First-principles data

We ran r2SCAN on AgInSn in F-43m and found that its cell length a is 6.664 Å, its density is 7.662 g/cm³, its ⟨d_NN⟩ is 2.886 Å and its minimum interatomic distance is 2.886 Å.

When a neutral Pd-on-Ge antisite (4-fold site) in La2Pd4InGe3 in P-4m2 (30-atom cell, from the pure elements) is calculated with OFR2 (remark: doubtful: it includes the strain energy of another functional's geometry), the E_form is 0.31 eV.

When the Ga2SnBi2 (101) surface in I4/mmm (slab thickness = 11.2 Å) is calculated with HISS, the theoretical electronic band gap is 0.00 eV.

When the Sc2Te3 (010) surface in Immm (slab thickness = 11.5 Å) is calculated with HISS, the theoretical smallest valence-to-conduction band gap at the same k-point is 1.582 eV.